First-principles data

triclinic intermetallic Mg2Ga5Al2 (No. 2); r²SCAN; Im ε_inter at ħω = 0.5 eV: 123; Im ε_inter at ħω = 0.75 eV: 72; Im ε_inter at ħω = 1 eV: 61; Im ε_inter at ħω = 1.25 eV: 49; Im ε_inter at ħω = 1.5 eV: 35; Im ε_inter at ħω = 2 eV: 25
orthorhombic HgC4N2H4Br2 (No. 74); r2SCAN+rVV10 shifted to the HSE06 gap; refractive index in the long-wavelength limit: 1.96; high-frequency relative permittivity: 3.84; n at 589 nm: 2.03; birefringence in the long-wavelength limit: 0.223; optical anisotropy Δn (589 nm): 0.247; Abbe coefficient: 17